First-principles data

bare β-Ga2O3(010), surface Ga atom (bonded to 3 O, and to N of the adsorbate; 0.2 Å below the adsorbate-free surface's top heavy atom) beside reacted trisilylamine (split into H8NSi3 (on Ga and O) and H (on Ga)), coverage 0.73 per nm² / HSE06 ΔSCF on r2SCAN+rVV10 geometries (remark: its lab check passed, but had no case like this; the surface is metastable, as it has a lower form; its calibration, in a metal, may not carry over; other products may be lower) / core-level Ga 2p3/2 binding energy (from the vacuum level of the adsorbate-free surface, calibrated to one measured line): 1123.25 eV